Calculated properties

compound  space group  case  functional  result
Bi2CaMgSe6Y6  Fm-3m, cubic  -  r2SCAN+rVV10  width of the transparency window above the lowest plasmon 0.00 eV; hyperbolic bandwidth 0.00 eV; chroma C* 12; perceptual lightness L* 45; a* value -2; CIE b* -12
LaLu3Te6  C2/m, monoclinic  temperature: 300  Boltzmann equation in r2SCAN  isotropic average of the lattice thermal conductivity tensor at 300 K (Boltzmann transport, r2SCAN meta-GGA) 2.29 W m⁻¹ K⁻¹; minimum over directions of the lattice thermal conductivity κl at 300 K from r2SCAN Boltzmann transport 1.73 W m⁻¹ K⁻¹; lattice thermal conductivity anisotropy ratio κ_max/κ_min at 300 K (BTE, r2SCAN) 1.60; mean relative phonon linewidth at 300 K (BTE, r2SCAN) 1.20 %; coherence fraction κC/(κP + κC) at 300 K from r2SCAN BTE calculations 4.00 %
Hg3W8Se16  P-3m1  -  r2SCAN+rVV10  average volume per atom 22.7 Å³ per atom
Ag3SbSe4  Pmn2_1, orthorhombic  -  DFT-HSE06  calculated Eg^dir 0.68 eV; mass per unit volume 5.64 g cm⁻³; energy above the lowest-energy combination of other phases -11 meV per atom